## FeInCrF6 [C2]
r2SCAN+U shifted to the HSE06 gap results
refractive index in the long-wavelength limit: 1.65
electronic contribution to the dielectric constant: 2.72
optical constant n at 589 nm: 1.69
double refraction at long wavelengths: 0.016
birefringence at 589 nm: 0.019
Vd: 22

## C13H8AgF3N2O3S2 [P-1]
r2SCAN+rVV10 results
effective mass of electrons: 29.00 m0

## Ag2TaNbO6 [P4/mmm]
r2SCAN results
effective mass of electrons: 0.48 m0

## SrPd3Bi2 [C2/m]
r2SCAN results
average Bader volume of Sr: 19.3 Å^3
average Bader volume of Pd: 21.1 Å^3
average Bader volume of Bi: 27.2 Å^3